First-principles data

Li6Sb2S7 (#12) was studied in DFT (r2SCAN), where its ε″ (interband, 0.5 eV) equals 12, its ε″ (interband, 0.75 eV) equals 12, its ε″ (interband, 1 eV) equals 3.7, its ε″ (interband, 1.25 eV) equals 2.4, its ε″ (interband, 1.5 eV) equals 2.7 and its ε″ (interband, 2 eV) equals 2.6.

Within DFT (r2SCAN), SrRh2Ge (#63) is found to have an ε″ (interband, 0.5 eV) of 58, an ε″ (interband, 0.75 eV) of 46, an ε″ (interband, 1 eV) of 39, an ε″ (interband, 1.25 eV) of 29, an ε″ (interband, 1.5 eV) of 21 and an ε″ (interband, 2 eV) of 14.

Within DFT (r2SCAN), ZrSe (#194) is found to have an ε″ (interband, 0.5 eV) of 48, an ε″ (interband, 0.75 eV) of 42, an ε″ (interband, 1 eV) of 33, an ε″ (interband, 1.25 eV) of 27, an ε″ (interband, 1.5 eV) of 22 and an ε″ (interband, 2 eV) of 17.

Y2NiPt3Si4 (#115) was studied in DFT (r2SCAN), where its ε″ (interband, 3 eV) equals 10 and its ε″ (interband, 5 eV) equals 8.0.

Within DFT (r2SCAN), Y2Mg3Ag9 (C222) is found to have an ε″ (interband, 0.5 eV) of 92, an ε″ (interband, 0.75 eV) of 48, an ε″ (interband, 1 eV) of 43, an ε″ (interband, 1.25 eV) of 33, an ε″ (interband, 1.5 eV) of 23 and an ε″ (interband, 2 eV) of 9.5.

Y2Mg2Zn15 (#166) was studied in DFT (r2SCAN), where its ε″ (interband, 0.5 eV) equals 101, its ε″ (interband, 0.75 eV) equals 59, its ε″ (interband, 1 eV) equals 40, its ε″ (interband, 1.25 eV) equals 38, its ε″ (interband, 1.5 eV) equals 33 and its ε″ (interband, 2 eV) equals 33.

Within DFT (r2SCAN), Ti6Pt7Ga16 (#225) is found to have an ε″ (interband, 3 eV) of 17 and an ε″ (interband, 5 eV) of 11.

TiTaB3 (#63) was studied in DFT (r2SCAN), where its ε″ (interband, 3 eV) equals 15 and its ε″ (interband, 5 eV) equals 11.

Within DFT (r2SCAN), Zr2TaAg (#47) is found to have an ε″ (interband, 0.5 eV) of 70, an ε″ (interband, 0.75 eV) of 57, an ε″ (interband, 1 eV) of 43, an ε″ (interband, 1.25 eV) of 34, an ε″ (interband, 1.5 eV) of 30 and an ε″ (interband, 2 eV) of 25.

Within DFT (r2SCAN), Zn6Sb (#123) is found to have an ε″ (interband, 0.5 eV) of 81, an ε″ (interband, 0.75 eV) of 96, an ε″ (interband, 1 eV) of 44, an ε″ (interband, 1.25 eV) of 26, an ε″ (interband, 1.5 eV) of 23 and an ε″ (interband, 2 eV) of 16.

Within DFT (r2SCAN), Cu2SeF (#12) is found to have an ε″ (interband, 0.5 eV) of 23, an ε″ (interband, 0.75 eV) of 23, an ε″ (interband, 1 eV) of 15, an ε″ (interband, 1.25 eV) of 8.3, an ε″ (interband, 1.5 eV) of 6.8 and an ε″ (interband, 2 eV) of 3.4.

Within DFT (r2SCAN), Y3Rh8Zn (#160) is found to have an ε″ (interband, 3 eV) of 13 and an ε″ (interband, 5 eV) of 7.8.

La6CoRu2Au (#146) was studied in DFT (r2SCAN), where its ε″ (interband, 0.5 eV) equals 60, its ε″ (interband, 0.75 eV) equals 37, its ε″ (interband, 1 eV) equals 35, its ε″ (interband, 1.25 eV) equals 32, its ε″ (interband, 1.5 eV) equals 30 and its ε″ (interband, 2 eV) equals 23.

Y3ScCu4 (#123) was studied in DFT (r2SCAN), where its ε″ (interband, 3 eV) equals 6.7 and its ε″ (interband, 5 eV) equals 8.1.

ZrPdAu (#107) was studied in DFT (r2SCAN), where its ε″ (interband, 3 eV) equals 11 and its ε″ (interband, 5 eV) equals 14.

Within DFT (r2SCAN), Y2Ni3ZnSn4 (#115) is found to have an ε″ (interband, 0.5 eV) of 46, an ε″ (interband, 0.75 eV) of 29, an ε″ (interband, 1 eV) of 18, an ε″ (interband, 1.25 eV) of 14, an ε″ (interband, 1.5 eV) of 13 and an ε″ (interband, 2 eV) of 16.